Calculated properties

formula, symmetry, system, theory, remark, result, lab value
(As2)(As4S4), P-4m2, (112) surface, r2SCAN+rVV10, -, surface energy 0.10 J/m2, -
YTc₄Si₂, Cmmm, -, r2SCAN+rVV10, -, bulk modulus 181 GPa, -
TaVIr₂Ge₂, P-4m2, -, r²SCAN, -, density 12.35 g/cm³; energy above competing phases 13 meV/atom; cohesive energy 6.39 eV/atom, -
NdNbO4, C2/c, -, r²SCAN, -, "share of the positive part of the expansion at 300 K that modes with a negative Grüneisen parameter cancel, by r2SCAN 2 %; lowest thermal expansion in any direction at 300 K by r2SCAN -54.7 10⁻⁶/K; highest thermal expansion in any direction at 300 K by r2SCAN 82.7 10⁻⁶/K; spread of the thermal expansion among the three axes at 300 K by r2SCAN 137.4 10⁻⁶/K; thermal expansion along the least expanding axis at 300 K by r2SCAN -54.7 10⁻⁶/K", -
Cu3TiO4, P2/m, -, r2SCAN+U, -, formation energy -1.62 eV/atom, -
LiCa₂NiH₆, Fm-3m, -, r²SCAN, -, volume 9.2 Å³/atom, -
AlGe2Si2As, Imm2, -, r2SCAN+rVV10, -, volume 21.7 Å³/atom, -
TaNb₆Al(10-10) surface, R-3m, -, r²SCAN, -, surface energy 2.54 J/m2, -
ScSiSe3, P-31m, temperature: 300, Boltzmann equation in r2SCAN+rVV10, -, "mean lattice thermal conductivity in r2SCAN with dispersion forces at 300 K 7.8 W/(m K); lattice thermal conductivity in its worst direction at 300 K by the Boltzmann equation in r2SCAN 1.83 W/(m K); ratio of the best direction's lattice thermal conductivity to the worst's at 300 K by the Boltzmann equation in r2SCAN 5.90; mean width of the phonons, as a share of their frequency, at 300 K by the Boltzmann equation in r2SCAN 0.90 %; share of the lattice thermal conductivity that is tunnelling between modes at 300 K by the Boltzmann equation in r2SCAN 2.00 %", -
NiTi₃O₇, P2₁/m, NM calculation, HSE, -, theoretical band gap 3.34 eV, -
GeSbSe, P-3m1, -, r2SCAN+rVV10, -, magnetic moment 0.00 μB/atom, -
Ba₃BiO, Pm-3m, -, "the Boltzmann equation for a metal (on r2SCAN's electron-phonon coupling, with PBEsol's spin-orbit correction)", -, "mean free path of electrons at 300 K in r2SCAN, with any correction for spin-orbit coupling 5.2 nm; phonon-limited resistivity at 300 K in r2SCAN, with any correction for spin-orbit coupling 45.11 μΩ cm; resistivity at 300 K of a square wire 8 nm wide in r2SCAN, with any correction for spin-orbit coupling 67.4 μΩ cm; Drude lifetime of the electrons at 300 K in r2SCAN, with any correction for spin-orbit coupling 9.8 fs; ratio of the highest to the lowest resistivity by direction in r2SCAN, with any correction for spin-orbit coupling 1.00; phonon-limited resistivity at 300 K along the best direction in r2SCAN, with any correction for spin-orbit coupling 45.11 μΩ cm", -
Na₃V₅O₁₄, P-1, -, r2SCAN+rVV10, -, volume 12.2 Å³/atom, -
Sr₄Ga₈Ge₁₅, I-42m, -, r2SCAN+rVV10, -, formation energy -0.34 eV/atom, -
AlVO₄, P-1, -, r2SCAN+U, -, formation energy -2.79 eV/atom, -
PdPtBe₂, P4/mmm, -, r²SCAN, -, bulk modulus 206 GPa, -
Sr3SnI2, Immm, -, HSE, -, theoretical band gap 0.36 eV, -
Al₂Sn₃F₁₂(11-20) surface, R3c, -, r²SCAN, perhaps lowered by a distortion, surface energy 0.16 J/m2, -
Ga₃AsSe₃, R3m, -, r2SCAN+rVV10, -, bulk modulus 53 GPa, -
SrThAs₂, I4₁/amd, "temperature: 300, grain: 50", "Boltzmann equation in PET-MAD, on a structure that the potential relaxed and DFT didn't", -, mean lattice thermal conductivity in grains of 50 nm at 300 K by the Boltzmann equation in a learned potential 3.66 W/(m K), -
V₂O₅, I4/mmm, -, r2SCAN+rVV10, -, magnetic moment 0.00 μB/atom, -
LiAgGe₂Cl₆, Pa-3, -, r²SCAN, -, magnetic moment 0.00 μB/atom, -
Ti₂GaC MAX phase, P6₃/mmc, element: Ga, "r2SCAN, harmonic", -, root-mean-square displacement of Ga along one axis at 298 K by r2SCAN 0.092 Å, -
Fe₈Co₂Ga, C2/m, -, r²SCAN, -, density 8.15 g/cm³; energy above competing phases 45 meV/atom; cohesive energy 4.60 eV/atom; states at Fermi level 0.45 per eV per atom, -
BeHgGeSiAs4, I-4, -, HSEsol, -, formation energy -0.14 eV/atom, -
Y₂O₂S, P6₃/mmc, -, r²SCAN, -, density 4.86 g/cm³; energy above competing phases 12 meV/atom; cohesive energy 6.88 eV/atom, Y2O2S (P-3m1): density = 4.9 g/cm³ (Tb-activated phosphor)
Sc₂TcCu, Fm-3m, -, r²SCAN, -, density 6.24 g/cm³; cohesive energy 4.79 eV/atom; states at Fermi level 0.477 per eV per atom, -
Ta₃W₂Sb, Pmm2, -, r2SCAN+rVV10, -, magnetic moment 0.00 μB/atom, -
Ca5Sb2Te2, Cmce, (100) surface, r2SCAN+rVV10, -, surface energy 0.63 J/m2, -
In₂B₃Se₃, P-1, -, r²SCAN, -, bulk modulus 11 GPa, -
NiCuAl₃, P3m1, -, r²SCAN, -, "resistivity at 300 K of a square wire 8 nm wide in r2SCAN, with any correction for spin-orbit coupling 20.4 μΩ cm; Drude lifetime of the electrons at 300 K in r2SCAN, with any correction for spin-orbit coupling 31.0 fs; phonon-limited resistivity at 77 K by Ziman's formula 0.46 μΩ cm; plasma energy in r2SCAN, with any correction for spin-orbit coupling 5.63 eV; rise of the phonon-limited resistivity with temperature at 300 K in r2SCAN, with any correction for spin-orbit coupling 0.404 % per K; ratio of the highest to the lowest resistivity by direction in r2SCAN, with any correction for spin-orbit coupling 1.36", -
ZnTe, F-43m, temperature: 300, HSE, -, lattice thermal conductivity along c at 300 K by the Boltzmann equation in HSE06 17.35 W/(m K); rise in the lattice thermal conductivity in HSE06 at 300 K with one isotope of each element 3.8 %, "thermal conductivity = 0.18 W/(cm K), or 18 W/(m K) (300 K, lattice part)"